hybrid DFT (HSE06) predicts that a chromium dopant on a silicon site (Cr_Si) in zinc-blende SiC (3C polytype, charge +1, spin 1/2, about D2d symmetry, nucleus: Si with 4 C at 1.88 to 1.89 Å, 4.36 Å from the atom with the most spin, mean of 4 alike) has an atomic spin population (Voronoi partitioning) of 0.000 electrons.
B3LYP-D4/C-PCM predicts that Ge–Ge bond breaking in GeH2(OH)–GeH3 by neutral HF accompanied by H3O⁺ in aqueous medium, a molecular model of germanium (adduct-free direct pathway, 1 M etchant as a preformed complex, 3 added explicit waters) (remark: this method missed its lab check; ωB97M-V's barriers for Ge and SiGe are far above those from measured etch rates) has a Gibbs free energy rise ΔG (25 °C, between the two barrier-defining points of ωB97M-V) of 162.8 kJ/mol.
DD-PBE0 on HSE06 geometries predicts that a pair made of a lithium dopant on a gallium site and a chlorine dopant on an oxygen site (Li_Ga–Cl_O) in β-Ga2O3 (space group C2/m, monoclinic) (charge 0, spin 1/2, on the Ga site with 4 O at a mean 1.84 Å and the O site with 3 Ga at a mean 1.91 Å, about C1 symmetry, nucleus: Ga with 4 O at 1.83 to 1.86 Å, 3.22 Å from the atom with the most spin) has an atomic spin population (Voronoi partitioning) of -0.003 electrons.
LDA on r2SCAN+rVV10 geometries predicts that a shorted capacitor of tetragonal (P4mm) PbZr0.5Ti0.5O3 (001) between V(001) electrodes (17 cation planes thick, ending in PbO, ordered alloy, bcc V strained to fit the film, single domain) (remark: not checked against measurements; the electrode is strained by up to 5.3%; an interface reacted) has an electric field in the film perpendicular to the interfaces (positive in the polarisation direction) of -0.9 MV/cm.
HISS gives Zn at the Ga site near the cation-terminated In0.5Ga0.5As(001) interface with Al2O3 on top (interface 1 (cation-terminated upper (001) face of In0.5Ga0.5As under Al2O3), 3.4 Å into In0.5Ga0.5As) (remark: one site in one model; shallow levels aren't counted) a stable charge state q for EF anywhere in the In0.5Ga0.5As band gap of -1 e.
r2SCAN ΔSCF on r2SCAN+rVV10 geometries gives a C atom (in a molecule with no bond to the surface; bonded to 2 H, N and C; one of 4 alike) of intact adsorbed Zr(NEtMe)4 on β-Si3N4(0001) (6.0 NH2/nm², 6.0 NH/nm²) (at a coverage of 0.67/nm²) (remark: its lab check passed, but had no case like this) a C 1s binding energy (referenced to the vacuum level of the adsorbate-free surface, calibrated to one measured line) of 290.19 eV.
BEEF-vdW on rescaled rev-vdW-DF2 geometries predicts that antimony replacing one titanium atom 1.0 Å below the silicon-terminated (021) face of C49-TiSi2 (a < c < b, off-site Sb after relaxation) (remark: the same calculation in rev-vdW-DF2 missed its lab check on pure metals; the real surface would probably be partly covered by its own adatoms; metastable, as the impurity lies lower away from the site; reference state: metastable, as a structure with a displaced host atom lies over 1 eV lower) has a segregation energy ΔE_seg referenced to a like site 4.5 Å beneath the surface (negative values favour this site) of -3.41 eV.
r2SCAN ΔSCF gives a vacancy of W next to interstitial H in 2H-WSe2 (space group P63/mmc) (2H polytype, at the measured lattice, charge +1, atom: Se with 1 H at 1.49 Å and 2 W at 2.56 Å, 1.5 Å from the defect) (remark: such values missed their lab check, which had only other elements; the ground state's spin is unsure) an initial-state component of the selenium 3d XPS chemical shift, referenced to the defect-free host of 0.78 eV.
B3LYP-D4/C-PCM with no outer waters predicts that aqueous [Fe(C5H8NO4)(OH)(H2O)3]⁺ (octahedral, sextet, ligand bound by 1 amine N and 1 carboxyl O, protonated at carboxyl O; ligand, in any protonation state: L-glutamate) has a length of the bond between Fe and the carboxyl O of the ligand of 2.016 angstrom, a distance from the Fe center to the coordinated amine nitrogen of 2.154 angstrom, a Fe–O(hydroxide) bond distance of 1.852 angstrom, a d_min(Fe–OH2) of 2.081 angstrom and a longest Fe–O(aqua) distance of 2.159 angstrom.
r2SCAN ΔSCF predicts that Al on Ga's site next to In on Ga's site in wurtzite GaN (space group P63mc) (charge 0, atom: N with 1 Al at 1.87 Å, 2 Ga at 1.93 to 1.94 Å and 1 In at 2.11 Å, 1.9 Å from the defect) (remark: such values missed their lab check) has a ΔEB(N 1s) relative to the perfect crystal of -0.25 eV, an initial-state component of the nitrogen 1s XPS chemical shift, referenced to the defect-free host of -0.33 eV and a final-state term of the N 1s CLS (referenced to the defect-free bulk) of 0.08 eV.
G0W0@ωB97X-D3(BJ)//ωB97X-D3(BJ) gives gaseous OsO2Cl (name: chlorodioxoosmium) (remark: not checked against measurements) a BE of occupied level 13 (levels counted from the highest, degeneracies grouped) of 15.6 eV, a BE of occupied level 14 (levels counted from the highest, degeneracies grouped) of 16.3 eV, a BE of occupied level 15 (levels counted from the highest, degeneracies grouped) of 16.7 eV, a BE of occupied level 16 (levels counted from the highest, degeneracies grouped) of 26.0 eV, a BE of occupied level 17 (levels counted from the highest, degeneracies grouped) of 29.7 eV and a BE of occupied level 18 (levels counted from the highest, degeneracies grouped) of 30.7 eV.
HSE06 on r2SCAN geometries gives a Zn atom (bonded to 5 O at 2.03 to 2.08 Å) (the higher in coupling of 2 such) in amorphous In-Ga-Zn-O (In:Ga:Zn = 5:1:6) (quenched, defect-free, sample ID 5) (remark: such values missed their lab check; a learned potential made the glass) a nuclear quadrupole coupling constant C_Q of ⁶⁷Zn of 23.9 MHz.